Simulation summary

formula, system, method, remark, "theoretical intrinsic coercivity from the steepest slope of the polarization-reversal path, forward [MV/cm]", "ideal coercive field from the steepest point of the switching energy profile, backward [MV/cm]"
"Hf₀.₇₅Zr₀.₂₅O₂, polar orthorhombic phase (Pca21)", "fully relaxed at zero stress, one Hf₂₄Zr₈O₆₄ special quasirandom structure, uniform switching path that exchanges the polar and spacer layers", r2SCAN+rVV10, this method missed its lab check; another path to the same state is lower; real films switch at far lower fields, 17.4, 17.3
polar orthorhombic (Pca21) Hf0.5Zr0.5O2 with Ga on 6.25% of the cation sites and Ta on 6.25% of the cation sites, "stress-free, one quasi-random Hf14Zr14Ga2Ta2O64 cell, uniform polarization reversal with oxygen crossing the cation planes, through Pbcm", PBEsol, the same calculation in r2SCAN+rVV10 missed its lab check; real films switch at far lower fields, 14.6, 13.5
"HfO₂:(Al,Nb) in the polar Pca2₁ phase, on 6.25% and 6.25% of cation sites respectively", "fully relaxed at zero stress, one Hf₂₈Al₂Nb₂O₆₄ special quasirandom structure, uniform switching path that exchanges the polar and spacer layers", LDA, the same calculation in r2SCAN+rVV10 missed its lab check; real films switch at far lower fields, 15.9, 14.2
polar orthorhombic (Pca21) ZrO2 with Si on 6.25% of the cation sites, "stress-free, one quasi-random Zr30Si2O64 cell, uniform polarization reversal with oxygen crossing the cation planes, through Pbcm", LDA, the same calculation in r2SCAN+rVV10 missed its lab check; real films switch at far lower fields, 16.7, 16.6
wurtzite-type ZnO, "uniform switching path through layered-hexagonal, (0001) film, ε_biax = +2%", PBEsol, the same calculation in r2SCAN+rVV10 missed its lab check; real films switch at far lower fields, 19.2, 19.1
polar orthorhombic (Pca21) HfO2 with Bi on 6.25% of the cation sites and compensating vacancies on 1.56% of the O sites, "stress-free, one quasi-random Hf30Bi2O63 cell, uniform polarization reversal with oxygen crossing the cation planes, through Pbcm", LDA, the same calculation in r2SCAN+rVV10 missed its lab check; real films switch at far lower fields, 19.6, 17.0
polar orthorhombic (Pca21) ZrO₂ with Te on 12.5% of the cation sites, "fully relaxed, one Zr₂₈Te₄O₆₄ SQS, uniform shift-across (SA) switching path through Pbcm, O passing through the cation planes", r2SCAN+rVV10, this method missed its lab check; real films switch at far lower fields, 16.2, 17.2
polar orthorhombic (Pca21) ZrO2 with Al on 6.25% of the cation sites and compensating vacancies on 1.56% of the O sites, "(001) film at 0% biaxial strain, one quasi-random Zr30Al2O63 cell, uniform polarization reversal with the polar and spacer layers swapping roles", r2SCAN+rVV10, this method missed its lab check; real films switch at far lower fields, 4.8, 3.1
polar orthorhombic (Pca21) HfO₂ with Dy on 6.25% of the cation sites and compensating vacancies on 1.56% of the O sites, "fully relaxed, one Hf₃₀Dy₂O₆₃ SQS, uniform shift-across (SA) switching path through Pbcm, O passing through the cation planes", r2SCAN, the same calculation in r2SCAN+rVV10 missed its lab check; real films switch at far lower fields, 19.3, 19.0
"HfO₂, polar orthorhombic phase (Pca21)", "(011) film, -3% biaxial strain, homogeneous switching via the tetragonal phase", r2SCAN, the same calculation in r2SCAN+rVV10 missed its lab check; real films switch at far lower fields, 17.7, 17.8
Mg-Zr co-doped wurtzite AlN with 25% Mg and 25% Zr on the cation sites, "stress-free, single Al₂₄Mg₁₂Zr₁₂N₄₈ special quasirandom structure, collective polarization reversal through the hexagonal-BN-like intermediate", r2SCAN+rVV10, this method missed its lab check; real films switch at far lower fields, 7.8, 8.4
Mg-Ti co-doped wurtzite AlN with 25% Mg and 25% Ti on the cation sites, "stress-free, single Al₂₄Mg₁₂Ti₁₂N₄₈ special quasirandom structure, collective polarization reversal through the hexagonal-BN-like intermediate", PBEsol, the same calculation in r2SCAN+rVV10 missed its lab check; probably an upper bound; real films switch at far lower fields, 6.9, 6.1
polar orthorhombic (Pca21) HfO₂ with Ba on 3.12% of the cation sites and compensating vacancies on 1.56% of the O sites, "Hf₃₁BaO₆₃ SQS (one configuration), (111) film strained biaxially by 0%, collective polarization reversal, o-t-o path", PBEsol, the same calculation in r2SCAN+rVV10 missed its lab check; the tetragonal structure is distorted; real films switch at far lower fields, 18.2, 7.9
polar orthorhombic (Pca21) ZrO₂ with Y on 6.25% of the cation sites and compensating vacancies on 1.56% of the O sites, "(111) layer under equibiaxial strain of -2%, one Zr₃₀Y₂O₆₃ special quasi-random cell, domain-wall-free switching through Pbcm with oxygen displaced across the cation layers", r2SCAN, the same calculation in r2SCAN+rVV10 missed its lab check; real films switch at far lower fields, 14.4, 13.7
polar orthorhombic (Pca21) Hf₀.₅Zr₀.₅O₂ with Mg on 3.12% of the cation sites and compensating vacancies on 1.56% of the O sites, "fully relaxed, one Zr₁₆Hf₁₅MgO₆₃ SQS, uniform switching through the tetragonal P4_2/nmc structure", r2SCAN+rVV10, this method missed its lab check; real films switch at far lower fields, 11.4, 10.3
polar orthorhombic (Pca21) HfO₂ with Al on 6.25% of the cation sites and compensating vacancies on 1.56% of the O sites, "film orientation (111), biaxial strain -2%, one Hf₃₀Al₂O₆₃ SQS, switching path: uniform, polar ↔ spacer layer swap", LDA, the same calculation in r2SCAN+rVV10 missed its lab check; the polar phase is strongly distorted; the saddle didn't fully converge; real films switch at far lower fields, 4.4, 5.6